Simulation summary

Within PBEsol, Na4HClBr2 in P2/m, monoclinic is found to have a calculated band gap Eg of 3.8 eV.